Calculated properties

SrGeSO6 (P312) by DD-r²SCANH => calculated smallest direct gap 7.599 eV
RbKBr2F2 (Cmcm) by HISS => calculated smallest direct gap 4.206 eV
NiAlGe (F-43m), under an applied pressure of 4 GPa by DFT-PBEsol => volume 14.1 Å³/atom
Al4P2AsSb (Amm2), +0.75% biaxial strain in the (001) plane by DFT-PBEsol => energy relative to the unstrained cell 0.850 meV/atom, mean in-plane stress, positive in tension 0.793 GPa
LiCuAl2Te4 (I-4) by MS0 => volume 28.3 Å³/atom
Sr2FeO2F2 (I4/mmm) by DFT-HSE06 (remark: doubtful) => calculated band gap 1.95 eV
CsNa2P (R-3m) by DFT-HSE06 => formation energy -0.29 eV/atom
Ca2SeTe (R-3m) by DFT-HSE06 => calculated smallest direct gap 3.332 eV
Mg2ZrTiO6 (C2/m) by DFT-PBEsol => bulk modulus 191 GPa
Cs2HfCl4Br2 (C2/m), (100)-plane biaxial strain: +3% by HSE06+BSE => binding energy of the lowest direct exciton 1.763 eV, energy of the lowest bright exciton 3.620 eV, refractive index at 589 nm with excitons 1.916
SnSi3O8 (P-4) by SevenNet-l3i5+D3(BJ) (machine-learned potential) (remark: doubtful: the cell is unstable against strain in DFT) => elastic constant C44 4.23 GPa, Poisson's ratio (Hill average) 0.277
In4AsSb3 (P3m1) by DFT-r2SCAN (remark: without LO-TO splitting) => highest zone-center phonon frequency 206 cm-1